| Formula | Space group | Case | Method | Remark | Result | experimental value |
|---|---|---|---|---|---|---|
| monoclinic Ru3AgCu4 | Cm | - | SevenNet-0 (machine-learned potential) | - | formation enthalpy 0.33 eV per atom | - |
| cubic Sr2HgGe | Fm-3m | - | LDA | - | volume 27.6 Å³ per atom | - |
| tetragonal ZrTa2Fe3 | P4/mmm | magnetic ordering: ferromagnetic | TM | - | DOS within ~0.4 eV of E_F 0.726 states/eV per atom; near-E_F spin polarization 56.60 %; highest spin magnetic moment among all atomic sites 0.994 μ_B | - |
| orthorhombic Mo3C | Pnma | - | PET-OMat-S (machine-learned potential) | - | volume 12.9 Å³ per atom | - |
| TiSi | Cmmm | - | PET-OMat-S (machine-learned potential) | - | formation enthalpy -0.54 eV per atom | TiSi (Pnma): formation enthalpy = -164.6 kJ/mol (298 K) |
| hexagonal TaW4MoN6 | P-6m2 | (11-20)-plane biaxial strain: +3%, cell clamped out of plane | PBEsol+DMFT | - | largest screened d-shell local moment in the paramagnetic phase 0.643 μ_B; highest instantaneous on-site magnetic moment of the d electrons 1.872 μ_B; mass enhancement factor 1.274 | - |
| orthorhombic Ti4Ge3O | Cmmm | - | r²SCAN | - | volume 15.5 Å³ per atom | - |
| In6GaN7 | R3 | +1.2% uniaxial strain along [1-100] | r²SCAN | doubtful: the gap is so narrow that the bands may be crossed or inverted | computed energy gap 0.04 eV | - |